According to DFT (r2SCAN), the (010) surface of CuInGa3 (P21/m) (3.9 Å film) has a workfunction of 4.3 eV. Measurements on Pd2Si (P-62m) find a work function of 5.1 eV. At the DFT (PBEsol) level, the Pd2Si (311) surface (Fm-3m) (d_slab = 11.9 Å) shows a workfunction of 4.6 eV.